First-principles data

Within r2SCAN+rVV10, C15H6BrF4N [P-1] is found to have an average volume per atom of 11 A^3/atom. Within r2SCAN meta-GGA, Cs2Li3GaO4 [Ibam] is found to have an electron effective mass along c of 0.39 m_0, an electron mass parallel to the a-axis of 0.49 m_0 and an electron effective mass along [010] of 0.57 m_0. Within r2SCAN+U, K2Fe2O(AsO4)2 [Pnma] is found to have an average atomic basin volume of potassium from Bader analysis of 20.5 Å3, an average atomic basin volume of iron from Bader analysis of 7.7 Å3, an average atomic basin volume of arsenic from Bader analysis of 7.9 Å3 and an average atomic basin volume of oxygen from Bader analysis of 16.1 Å3. Within r2SCAN meta-GGA, SrRuRhGe2 [I-4m2] is found to have a B0 of 90 GPa. Within r2SCAN shifted to the HSE06 gap, Na4MnGe2Se6 [C2] is found to have a static refractive index n(0) of 2.33, an ε_inf of 5.44, a refractive index n (λ = 589 nm) of 2.49, a Δn (long-wavelength limit) of 0.139, a double refraction for 589 nm light of 0.157 and a threshold energy for direct absorption of 1 per micrometer of 2.88 eV. LaAgAuSn [F-43m] was studied in r2SCAN meta-GGA, where its absorption cross section per unit volume of a small sphere in water from 400 to 700 nm equals 25 μm²/μm³ and its absorption cross section per unit volume of a small sphere in water from 700 to 1350 nm equals 3.9 μm²/μm³. Ba2NiBr6 [P21/c] was studied in r2SCAN+U+rVV10, where its E above hull equals 16 meV/atom and its mass per unit volume equals 4.87 g/cm³. Zr4C2P [Cmcm] was studied in r2SCAN meta-GGA, where its R(450 nm) equals 41 %, its R(550 nm) equals 40 %, its R(633 nm) equals 44 % and its R(650 nm) equals 45 %.